DFT results

rhombohedral PdPb<sub>2</sub>Se(10-14) (R-3m, #166) by r2SCAN+rVV10 -> work function 4.37 eV